Calculated properties

1. monoclinic MgZn$_5$S$_4$Te$_2$ (Cm): r²SCAN mean distance from the Mg site to its 4 nearest neighbours 2.466 Å
2. Mg6Se4TeS (Cm): r²SCAN mean distance from the Mg site to its 4 nearest neighbours 2.594 Å
3. monoclinic AgMgInSe$_3$ (Cm): r²SCAN mean distance from the Mg site to its 4 nearest neighbours 2.574 Å
4. monoclinic Mg$_6$S$_2$Te$_3$Se (Cm): PBEsol mean distance from the Mg site to its 4 nearest neighbours 2.644 Å
5. monoclinic Mg$_2$Zn$_2$Se$_3$Te (Cm): r²SCAN mean distance from the Mg site to its 4 nearest neighbours 2.595 Å
6. monoclinic MgHgSeTe (Cm): PBEsol mean distance from the Mg site to its 4 nearest neighbours 2.692 Å
7. MgZn2SeTeS (Cm): PBEsol mean distance from the Mg site to its 4 nearest neighbours 2.564 Å
8. monoclinic MgZn$_3$Se$_2$Te$_2$ (Cm): HSE06 mean distance from the Mg site to its 4 nearest neighbours 2.646 Å
9. monoclinic Cu$_2$MgSiS$_4$ (Pc): HSE06 mean distance from the Mg site to its 4 nearest neighbours 2.442 Å
10. monoclinic MgAu$_2$GeS$_2$Se$_2$ (C2): r²SCAN mean distance from the Mg site to its 4 nearest neighbours 2.541 Å
11. Mg2HgSeTe2 (Cm): HSE06 mean distance from the Mg site to its 4 nearest neighbours 2.721 Å
12. monoclinic MgHg$_2$S$_3$ (Cc): r²SCAN mean distance from the Mg site to its 4 nearest neighbours 2.451 Å